crystal; case; theory; remark; total EI cross section (70 eV) [Å²]; total EI cross section (100 eV) [Å²]; total EI cross section (200 eV) [Å²]; total EI cross section (500 eV) [Å²]; total EI cross section (1000 eV) [Å²]
gaseous Os(OH)2; name: dihydroxoosmium; binary-encounter-Bethe (BEB) theory on Hartree-Fock orbitals with an ωB97M-V threshold; "not checked against measurements; its ionization threshold is unsure; Hartree-Fock's electronic state may differ from DFT's; a ground state's spin is unsure"; 8.80; 8.80; 7.35; 4.52; 2.80
gaseous La(NH2)3; name: triamidolanthanum; binary-encounter-Bethe (BEB) theory on Hartree-Fock orbitals with an ωB97M-V threshold; "not checked against measurements; Hartree-Fock's electronic state may differ from DFT's"; 13.7; 13.4; 10.6; 6.22; 3.76